Simulation summary

Within r2SCAN+rVV10, OsBr5Cl [P-1] is found to have a mean Bader charge (Os) of 1.17 e, a mean Bader charge (Br) of -0.16 e and a mean Bader charge (Cl) of -0.38 e.
Within HSE, SrRuSi [P4/nmm] is found to have a calculated band gap of 0.00 eV.
Within r2SCAN+U, LuFe2O4 [C2/m] is found to have a plasma frequency of 1.85 eV, a rms Fermi velocity of 3.34 ×10⁵ m/s, a resistivity times mean free path of 47.8 ×10⁻¹⁶ Ω m², a lowest plasma frequency of 0.03 eV, a highest plasma frequency of 3.18 eV and a resistivity times mean free path along best axis of 16.3 ×10⁻¹⁶ Ω m².
XeF2 [I4/mmm] was studied in r2SCAN shifted to the HSE06 gap + spin-orbit coupling, where its refractive index at 589 nm (across c) equals 1.50 and its refractive index at 589 nm (along c) equals 2.15.
Within r2SCAN+U+rVV10, Ca2NiO3Br [P4/nmm] is found to have a permittivity at 633 nm (ε1) of 3.2 and a permittivity at 633 nm (ε2) of 1.3.
Within r²SCAN, V11Fe [Immm] is found to have a field gradient Vzz (Fe) of 0.41 ×10²¹ V/m² and a field gradient's asymmetry (Fe) of 0.08.
MnAl2TiO6 [R3] was studied in r2SCAN+U, where its mean Bader charge (Mn) equals 1.55 e, its mean Bader charge (Al) equals 2.59 e, its mean Bader charge (Ti) equals 2.36 e and its mean Bader charge (O) equals -1.52 e.
Y4C2SeS [P-6m2] was studied in r²SCAN, where its nearest neighbours (Y–C) equals 2.54 Å, its nearest neighbours (Y–S) equals 2.86 Å and its nearest neighbours (Y–Se) equals 2.94 Å.